{"compound": "methylated amorphous SiO2 (a model of SiOCH), with 2.8 Si-CH3 and 1.4 OH per nm²", "system": "reaction C4H12NSi* + H2 → C4H13NSi + H* at a full inhibitor layer of bis(dimethylamino)dimethylsilane (bound by SiMe2(NMe2)2 + H* → SiC4H12N* + C2H7N; 0.7 per nm²), 1.45 nm² cell, gas at 10 Pa", "method": "transition-state theory on r2SCAN+rVV10", "remark": "this method missed its lab check on layers' densities and losses; one patch of a glass that a learned potential made; the slab may have a lower form", "log10 k_des (k_des in s⁻¹) for the gaseous product at 250 °C": 12.9, "log10 of the reactive uptake coefficient at 250 °C": -27.7}